Calculated properties

insertion reaction of Al(OH) with the H₃C–SiH₃ σ bond / CCSD(T) (Psi4, basis: cc-pV(T+d)Z) / insertion barrier: 179.67 kJ/mol
the insertion of GaH into FH2Si-NH2 / CCSD(T) at the basis limit / insertion barrier: 74.95 kJ/mol / reaction energy: -40.73 kJ/mol
the insertion of BF into H3Ge-GeH3 / CCSD(T) at the basis limit / insertion barrier: 131.89 kJ/mol / reaction energy: -131.66 kJ/mol
insertion reaction of N(NH₂) with the H₃Si–SiH₂CH₃ σ bond / CCSD(T) at the basis limit / insertion barrier: 9.48 kJ/mol / reaction energy: -303.20 kJ/mol
insertion reaction of SiH(SiH₃) with the H₃Si–OSiH₃ σ bond / CCSD(T) (PySCF, jul-cc-pV(D+d)Z) / insertion barrier: -25.83 kJ/mol
insertion reaction of SiH₂ with the H₃C–SnH₃ σ bond / CCSD(T) at the basis limit / insertion barrier: 17.44 kJ/mol / reaction energy: -261.75 kJ/mol / singlet-triplet gap of the attacker: 92.14 kJ/mol
the insertion of SiH(OH) into H3CH2Si-SH / CCSD(T) at the basis limit / insertion barrier: 11.42 kJ/mol / reaction energy: -180.64 kJ/mol
insertion reaction of Al(SH) with the H₃Si–SiH₃ σ bond / CCSD(T) at the basis limit / insertion barrier: 110.43 kJ/mol / reaction energy: -93.65 kJ/mol / singlet-triplet gap of the attacker: 232.27 kJ/mol
insertion reaction of AlH with the ClH₂Si-Cl bond / CCSD(T) at the basis limit / insertion barrier: 26.65 kJ/mol / reaction energy: -176.60 kJ/mol
insertion reaction of SiCl₂ with the H₃Si–SiH₃ σ bond / CCSD(T) (PySCF, basis: cc-pV(T+d)Z) / insertion barrier: 87.53 kJ/mol
the insertion of CF(OH) into H3C-SiH3 / CCSD(T) at the basis limit / insertion barrier: 105.09 kJ/mol / reaction energy: -170.35 kJ/mol / singlet-triplet gap of the attacker: 242.77 kJ/mol
the insertion of Al(CH3) into H3Si-OCH3 / CCSD(T) at the basis limit / insertion barrier: -3.70 kJ/mol / reaction energy: -163.31 kJ/mol
the insertion of BF into H3Ge-OH / r²SCAN (PySCF) / insertion barrier: -4.17 kJ/mol
insertion reaction of BF with the H₃CH₂Si–GeH₃ σ bond / CCSD(T) at the basis limit / insertion barrier: 99.60 kJ/mol / reaction energy: -133.26 kJ/mol
insertion reaction of AlF with the H₃Si–NH₂ σ bond / CCSD(T) (PySCF, basis: cc-pV(T+d)Z) / insertion barrier: 70.88 kJ/mol
insertion reaction of BF with the H₃C–SiH₃ σ bond / CCSD(T) at the basis limit / insertion barrier: 140.34 kJ/mol / reaction energy: -177.43 kJ/mol / singlet-triplet gap of the attacker: 352.78 kJ/mol